[r²SCAN] iron manganese germanide (Fe2MnGe) [P4/mmm, #123], (100) slab, FeMn-terminated, with FeGe beneath: WF = 4.33 eV
[r²SCAN] Ni4PdAlP [P4/mmm], (100) surface, ending in Ni2PdP over Ni2Al: WF = 4.90 eV
[r²SCAN] Mg3Ru2 intermetallic [P4132, #213], (111) slab, terminated by 3 Mg, with 3 Ru beneath: WF = 3.98 eV
[r²SCAN] CaNiPt intermetallic [Imma, #74], (101) slab, Ni-terminated, with Ca beneath: WF = 3.26 eV